r2SCAN+rVV10 run on non-crystalline HfSiO4, reaction Hf-O + H2S → Hf-SH + H-O of one molecule with one Hf-O bond, representative Hf–O bond of 2.07 Å, attacked Hf 6-coordinated by O, leaving O bonded to 1 Si and 2 Hf at 100° and 141° to the bond, product state (remark: a learned potential made the glass; other bonds change too; the attacked bond doesn't fully break) finished: separation between the Hf under attack and the departing O = 2.21 Å, interatomic distance from the attacked Hf center to the S of the reacting molecule = 2.52 Å, S–H distance (S from the molecule, H the transferred atom) = 2.87 Å, separation between the departing oxygen and the hydrogen being transferred = 0.98 Å